When CsCl-type CaPd (Pm-3m) is calculated with LDA, the volume is 20 Å³/atom.

We ran LDA on VSi2C3 (P3m1) and found that its volume is 10 Å³/atom.

When SrPbTeO6 (P312) is calculated with PBEsol, the formation energy is -1.6 eV/atom.

When Ti2Pt2GeSi (R3m) is calculated with LDA, the mean electron effective mass is 0.52 m_e.

We ran r2SCAN on KF2 (I4/mmm) and found that its density of states within about 0.2 eV of the Fermi level is 1.549 states/eV per atom and its mean Fermi velocity is 0.741 10⁵ m/s.

We ran LDA on cadmium diphosphide (I4_122) and found that its formation energy is -0.1 eV/atom.

We ran r2SCAN+D3(BJ) on Na2PtI2Br4 (P-1) and found that its mean distance from Br to its nearest neighbour is 2.499 Å.

When LiScTe2 (P3m1) is calculated with DD-r2SCANH, the theoretical band gap is 1.5 eV.

When Hf2GaC (P6_3/mmc) is calculated with PBEsol, the lowest optical phonon at the zone centre (negative if imaginary) is 52.85 cm⁻¹, the resistivity from phonons at 300 K (in the basal plane) is 12.68 μΩ cm, the resistivity from phonons at 300 K (along c) is 67.34 μΩ cm, the electron-phonon coupling constant λ is 0.252 and the electrons' mean free path at 300 K is 10.63 nm.

When ZnAl2SnO6 (P-3m1) is calculated with HSE06+D3(BJ), the theoretical smallest direct gap is 0.633 eV and the hole mass (harmonic mean over directions) is 1.599 m_e.

We ran MS1 on InGaS2 (Cm) (on the lattice of InGaSe2) and found that its theoretical smallest direct gap is 1.792 eV.

We ran PBEsol on SrCaMgN6C6O6 (R3) and found that its formation energy is -1.3 eV/atom.

We ran HSE06 on AlTaO4 (Cmmm) and found that its theoretical band gap is 3.4 eV.

When IrSb (P6_3/mmc) is calculated with PBEsol, the formation energy is -0.2 eV/atom.

We ran r2SCAN on ZrVP (P-62m) (remark: doubtful) and found that its formation energy is -1.2 eV/atom.

When Ti2SSeTe2 (P3m1) (on the lattice of Hf2SSeTe2) is calculated with HSE06+D3(BJ), the density of states within about 0.4 eV of the Fermi level is 0.329 states/eV per atom.